Calculated properties

revTPSS run on CrOCl (Pmmn) (remark: it relaxed far from the starting structure) finished: spin moment of Cr = 2.36 μB
GGA-PBE run on tetragonal Cr5Si3 finished: spin moment of Cr = 0.00 μB, spin moment of Si = 0.00 μB